Calculated properties

Calculations on an ordered monolayer of the amine C6H7N (R-NH2 → RNH2*, R = phenyl) on clean Al(111) (Γ = 4.15 molecules nm⁻², 2/cell) with r2SCAN+rVV10 on rev-vdW-DF2 geometries (remark: not checked against measurements; a thicker slab binds a little more weakly; not every molecule is bonded to the surface) yield a reaction energy per molecule relative to the uncoated surface and gas-phase molecules (negative = favorable) of -0.91 eV.